Calculated properties

According to PBE+D3(BJ), a 2D sheet of BiSbSeTe2 (P2/m, no. 10) (1L nanosheet) has an energy of cleavage of 0.4 J/m².
According to PBEsol, a V_As^0 center (site 1 of 6) in ordered In0.5Al0.5As (P1, no. 1) (24-atom supercell, referenced to the pure elements) (remark: doubtful) has a ΔEf of 3.3 eV.